Simulation summary

## Pd2Si (Pnma), neutral palladium antisite on the silicon site (Pd(Si)), supercell of 24 atoms, under palladium-rich conditions
r2SCAN meta-GGA results
defect formation energy: 0.34 eV

## C15 LaRu2
r2SCAN meta-GGA results
calculated band gap: 0.00 eV
measured: band gap = 0 eV (Laves, a metal, no gap)

## rutile-type NiF2, lithium substitutional on nickel (Li(Ni)), sublattice concentration 1/8
BLYP results
remark: not the ground state; doubtful: it includes the strain energy of another functional's geometry
substitution energy: -2.73 eV

## Sr2Co2O5 (P4/mmm), neutral strontium vacancy defect (Vac(Sr)), relative to the pure elements, supercell of 36 atoms
WC results
remark: doubtful: it includes the strain energy of another functional's geometry
defect formation energy: 7.35 eV

## β-AgMgSb (P4/nmm)
PBE+D3 results
density of states within about 0.2 eV of the Fermi level: 0.313 states/eV per atom

## Bi3SbSeSTe4, neutral antimony antisite on the bismuth site (Sb(Bi)) (next to 1 Se and 5 Te) in a sheet, 20 atoms/cell
r²SCAN+rVV10 results
remark: doubtful
electron affinity: 4.29 eV

## MnCoF4, (100) film, about 10 Å thick ({110} on the underlying tetragonal axes), with H for the outermost F
DFT (PBEsol) results
work function: 4.37 eV

## InGa2B2P5 (I-4m2), (100) face, film thickness 7.2 Å
MACE-MPA-0 (machine-learned potential) results
surface energy: 0.55 J/m2

## MgSn2Br6 (P-31m), neutral Br vacancy, 27-atom cell, from the pure elements
DFT (PBE) results
remark: doubtful: it includes the strain energy of another functional's geometry
defect formation energy: 2.07 eV

## Zr2TiC3 (Immm), (001) surface, 9.7 Å film
DFT (PBEsol) results
work function: 3.10 eV

## KRbSn2O3 (R-3m)
PBE+D3(BJ) results
calculated band gap: 1.12 eV

## PdPtS2 (P2/m), (100) face, film thickness 21.4 Å
DFT (PBE) results
electron affinity: 5.39 eV

## Ge3Si3N8 (R3), carbon substitutional on nitrogen (C(N)) (next to 2 Ge and 1 Si), sublattice concentration 1/16
DFT (PBE) results
net spin moment of the cell: 1 μB
largest spin moment on one atom: 0.235 μB

## ZnHgSSe (P3m1)
DFT (PBE) results
lattice constant a: 4.140 Å
lattice constant c: 6.803 Å
density: 6.200 g/cm³
mean distance to the nearest neighbour: 2.451 Å
mean distance from Se to its 4 nearest neighbours: 2.559 Å

## alpha-CdSO4 (Pmn21), (100) surface, 13.1 Å film
DFT (PBE) results
surface energy: 0.31 J/m2

## InBiSbAsSeTe5 (Pm)
DFT-LDA results
remark: doubtful: it includes the strain energy of another functional's geometry
energy of mixing from Bi2SbAsSeTe5 and In2SbAsSeTe5 in the Pm structure: 0.186 meV/atom

## YAg3AuIn (R3m)
DFT-LDA results
remark: doubtful: the cell and its end members may not have kept one structure
energy of mixing from YAg4In and YAu4In in the F-43m structure: -25.50 meV/atom

## LiBeAs (P4/nmm), (100) face, film thickness 11.3 Å
AM05 results
remark: doubtful: it includes the strain energy of another functional's geometry
surface energy: 0.80 J/m2

## Sr2NF, slab model of the (11-20) surface, parent-cubic {110} orientation, thickness of about 8 Å, with replacement of the outermost fluorine by bromine
DFT (PBEsol) results
electron affinity: 2.05 eV

## gamma′-Cu3Al, (100) face, film thickness 8.5 Å
PET-MAD-S 1.6 (machine-learned potential) results
surface energy: 1.64 J/m2

## ZrTiNbN3 (I4mm), manganese substitutional on titanium (Mn(Ti)), sublattice concentration 1/5
DFT (PBEsol) results
remark: doubtful
density of states within about 0.4 eV of the Fermi level: 0.449 states/eV per atom

## ZrTiN (Pmn21)
PET-OMat-S (machine-learned potential) results
remark: without LO-TO splitting
top optical phonon: 537 cm-1

## WMoO6 (Pmc21), two-dimensional crystal, number of layers: 2
rev-vdW-DF2 results
cleavage energy: 0.32 J/m2

## TlBiTe2 (R-3m), (10-10) surface, 4.0 Å film
HSE03 results
work function: 5.15 eV

## Ru3Cu (P-6m2), (11-20) face, film thickness 6.8 Å
DFT (PBE) results
mean distance to the nearest neighbour: 2.554 Å
distance between the film's outermost nuclei: 5.244 Å
shortest distance between two atoms: 2.490 Å

## ZnCdSiGeO6 (R3)
MACE-MPA-0 (machine-learned potential) results
elastic Debye temperature: 616.2 K

## wurtzite InN (P63mc), (11-20) surface, 9.0 Å film
DFT (PBE) results
electron affinity: 4.95 eV
measured: InN (P63mc): electron affinity = 5.7 eV

## Sn3GeSi2N8 (Imm2), neutral Sn vacancy (6-fold site), 28-atom cell, from the pure elements
PET-OMat-S (machine-learned potential) results
defect formation energy: 6.26 eV

## Hf2Sn2Se3S5 (Cm), sheet, 1 layer
DFT (PBE) results
remark: doubtful: it includes the strain energy of another functional's geometry
energy of formation: -0.88 eV/atom

## Ca12N4As3P (Pm)
PET-MAD-S 1.6 (machine-learned potential) results
volume: 21.2 Å³/atom

## PtTe (R-3m), two-dimensional crystal, 1-layer slab
r2SCAN meta-GGA results
density of states within about 0.2 eV of the Fermi level: 0.556 states/eV per atom

## TaMo3S6Se2 (Pm)
DFT-LDA results
remark: doubtful: the average over energy may be far from the value at the Fermi level itself, and can even change the other way
density of states within about 0.4 eV of the Fermi level: 0.259 states/eV per atom